Computed values

## adsorbed (CH3)2NNH2 on Rh(111) with preadsorbed PF3 at 3.0 per nm², periodic surface cell of 1.01 square nanometres
rev-vdW-DF2 results
nearest surface Rh distance from adsorbate N: 2.15 Å
length of the C–N bond in the adsorbed state: 1.48 Å
N–N bond length in the adsorbate: 1.49 Å